DFT results

compound & symmetry & case & theory & remark & result \\
\hline
MnSn$_2$ (manganese distannide) & I4/mcm & molybdenum substitutional on manganese, 12.5% Mo doping & PBE & - & density of electronic states g(E) within roughly 0.4 eV on either side of the Fermi level 0.638 states/eV per atom; spin polarization around the Fermi energy -15.53 %; total magnetic moment per cell 15.44 μB; highest spin moment of any atom 2.545 μB \\
ZrTiN2 & P4/mmm & neutral Zr-on-Ti antisite, 32-atom cell & LDA & - & density of electronic states g(E) within roughly 0.4 eV on either side of the Fermi level 0.367 states/eV per atom \\
Ge$_2$Si$_2$TiW & C2 & - & r2SCAN & - & density of electronic states g(E) within roughly 0.4 eV on either side of the Fermi level 0.327 states/eV per atom \\
C$_3$Nb$_4$Ta$_2$ & Cm & neutral niobium vacancy (site 4 of 4), cell size N$_{atoms}$ = 27 & r2SCAN & - & density of electronic states g(E) within roughly 0.4 eV on either side of the Fermi level 0.403 states/eV per atom \\
TaWMo2 & Fm-3m & Fe substituting for Mo, 1 in 16 & PBEsol & - & density of electronic states g(E) within roughly 0.4 eV on either side of the Fermi level 0.528 states/eV per atom \\
WVS4 & - & sheet & PBEsol & - & density of electronic states g(E) within roughly 0.4 eV on either side of the Fermi level 0.472 states/eV per atom \\
CaMg4Hf & P-6m2, no. 187 & - & PBE & - & density of electronic states g(E) within roughly 0.4 eV on either side of the Fermi level 0.962 states/eV per atom \\
PbSe$_2$Ta & P$\bar{6}$m2 & tungsten substitutional on tantalum, 25% W doping & PBE & - & density of electronic states g(E) within roughly 0.4 eV on either side of the Fermi level 0.268 states/eV per atom \\
B20 nickel monosilicide & - & indium substitutional on silicon, 6.25% In doping & PBE & - & density of electronic states g(E) within roughly 0.4 eV on either side of the Fermi level 0.376 states/eV per atom \\
CoPtSi2 & Pmc21 & - & r2SCAN & - & density of electronic states g(E) within roughly 0.4 eV on either side of the Fermi level 0.211 states/eV per atom \\
OsSe2 & Pa-3 & - & rev-vdW-DF2 & doubtful & density of electronic states g(E) within roughly 0.4 eV on either side of the Fermi level 0.081 states/eV per atom \\
cubic Laves phase Ir$_2$La & - & neutral lanthanum vacancy, cell size N$_{atoms}$ = 24 & r2SCAN & doubtful: the average over energy may be far from the value at the Fermi level itself, and can even change the other way & density of electronic states g(E) within roughly 0.4 eV on either side of the Fermi level 0.706 states/eV per atom \\
NbS$_2$Se$_2$W & P3m1 & neutral tungsten vacancy, cell size N$_{atoms}$ = 24 & GFN1-xTB (tight binding) & - & density of electronic states g(E) within roughly 0.4 eV on either side of the Fermi level 0.817 states/eV per atom \\
Al$_4$Bi$_2$PSb & P3m1 & neutral antimony vacancy, cell size N$_{atoms}$ = 32 & r2SCAN & - & density of electronic states g(E) within roughly 0.4 eV on either side of the Fermi level 0.210 states/eV per atom \\
AuBe5-type Cu$_5$Zr & - & - & PBE & - & density of electronic states g(E) within roughly 0.4 eV on either side of the Fermi level 0.452 states/eV per atom \\
AlB2-type titanium diboride & P6/mmm & scandium substitutional on titanium, 1 of 8 replaced & r2SCAN & - & density of electronic states g(E) within roughly 0.4 eV on either side of the Fermi level 0.123 states/eV per atom \\